With HSE, we obtain for a neutral lanthanum-on-calcium antisite (La_Ca) in CaLaPTe [#160] (pure-element reservoirs, 28-atom supercell) (remark: doubtful: it includes the strain energy of another functional's geometry) a defect formation energy of -0.40 eV.
Calculations on a neutral antimony vacancy (V_Sb) (next to 1 Al and 3 In) in In4Al4As5Sb3 [#8] (pure-element reservoirs, 32-atom supercell) with HSE (remark: doubtful: it includes the strain energy of another functional's geometry) yield a defect formation energy of 2.36 eV.
Calculations on a neutral nickel vacancy (V_Ni) in Co2PdNi [#187] (pure-element reservoirs, 36-atom supercell) with SevenNet-l3i5 (machine-learned potential) yield a defect formation energy of 1.70 eV.
With r²SCAN, we obtain for a neutral Al-on-Fe antisite in CaFe2Al3 [Cmcm] (24-atom cell, from the pure elements) a defect formation energy of -0.22 eV.
With r2SCAN+D3(BJ)+SOC, we obtain for a neutral native platinum interstitial (Pt_i) in Mg12PtIn3 [#123] (pure-element reservoirs, 32-atom supercell) (remark: doubtful: it includes the strain energy of another functional's geometry) a defect formation energy of -0.63 eV.
With BEEF-vdW, we obtain for a neutral native indium interstitial (In_i) in Ni3In7 [#229] (40-atom cell, Ni-rich growth conditions) (remark: doubtful: it includes the strain energy of another functional's geometry) a defect formation energy of 3.05 eV.
Calculations on a neutral Ge vacancy (6-fold site) in Pt2NiGe4 [R-3m] (28-atom cell, from the pure elements) with GGA-PBEsol yield a defect formation energy of 1.94 eV.
With r²SCAN, we obtain for a neutral boron interstitial (B_i) in Mg2ScZn9 [#12] (pure-element reservoirs, 36-atom supercell) a defect formation energy of 2.30 eV.
Calculations on a neutral Al vacancy in LaAu4ZnAl2 [R-3m] (32-atom cell, from the pure elements) with HSE (remark: doubtful: it includes the strain energy of another functional's geometry) yield a defect formation energy of 1.30 eV.
With r2SCAN+SOC, we obtain for a neutral tellurium vacancy (V_Te) (4-fold site) in Cd2HgTe3 [#5] (pure-element reservoirs, 24-atom supercell) (remark: doubtful: it includes the strain energy of another functional's geometry) a defect formation energy of 1.82 eV.
With SG4, we obtain for a neutral copper vacancy (V_Cu) (site 1 of 2) in CaPd6Cu6 [#12] (pure-element reservoirs, 26-atom supercell) (remark: doubtful: it includes the strain energy of another functional's geometry) a defect formation energy of 1.51 eV.
With MACE-MPA-0 (machine-learned potential), we obtain for a neutral sulfur vacancy (V_S) (site 4 of 6) in TaW2S6 [#8] (pure-element reservoirs, 27-atom supercell) (remark: doubtful: it includes the strain energy of another functional's geometry) a defect formation energy of 2.68 eV.
Calculations on a neutral selenium vacancy (V_Se) (site 3 of 4) in Hf3PtSe8 [#12] (pure-element reservoirs, 36-atom supercell) with r²SCAN (remark: doubtful: it includes the strain energy of another functional's geometry) yield a defect formation energy of 3.08 eV.
With r²SCAN, we obtain for a neutral gold-on-gallium antisite (Au_Ga) (5-fold site) in Sr2ScAu4Ga3 [#115] (pure-element reservoirs, 30-atom supercell) a defect formation energy of 0.30 eV.
With PET-MAD-S 1.6 (machine-learned potential), we obtain for a neutral palladium vacancy (V_Pd) in PdAu7 [#225] (32-atom cell, Pd-rich growth conditions) a defect formation energy of 1.00 eV.
With OFR2, we obtain for a neutral antimony-on-palladium antisite (Sb_Pd) (site 2 of 2) in Pd6InSb [#187] (pure-element reservoirs, 24-atom supercell) (remark: doubtful: it includes the strain energy of another functional's geometry) a defect formation energy of 0.56 eV.